Crystal, Space group, Case, lab value, Method, Remark, IP [eV]
barium gallium arsenide (BaGa2As2), No. 14, "(010) facet, 19.7 Å thick", -, HSE06@PBE, -, 3.8
Pb2SSe, P4/mmm, "(110) surface, 12.0 Å film", -, PW91, -, 4.4
alpha-tin monoxide, -, "ultrathin sheet, 2L", "SnO (P4/nmm): ionisation energy 4.65 eV (film, p-type, measured in air, photoelectron spectroscopy in air)", DFT-LDA, -, 4.6
hafnium oxide (HfO2), No. 29, "(100) facet, 10.5 Å thick", -, r2SCAN+rVV10, -, 7.5
ordered Sn0.5Si0.5O2(010), No. 65, 6.4 Å thick, -, GGA-PBEsol, -, 7.6
SnO2, P3221, "(0001) surface, 14.6 Å film", SnO2 (P42/mnm): ionisation energy 8.6 eV, GGA-PBE, -, 7.3
cadmium telluride (CdTe), -, "slab model of the (110) surface, thickness of about 9 Å, with substitution of the outermost Te by S", -, HSE06@PBE, -, 6.0
MoSSe, No. 186, "ultrathin sheet, 1L", -, r²SCAN, doubtful, 6.2
ordered In0.75Ga0.25N(010), No. 8, 5.2 Å thick, -, GGA-PBE, -, 5.2
ordered SnS0.25Se1.75, No. 6, "ultrathin sheet, 1L", -, HSE, doubtful, 6.6
orthorhombic magnesium germanium nitride(010), -, 16.6 Å thick, -, PBE+D3, -, 5.3
MgZnSe2, P3m1, "(11-20) surface, 4.1 Å film", -, PW91, -, 6.3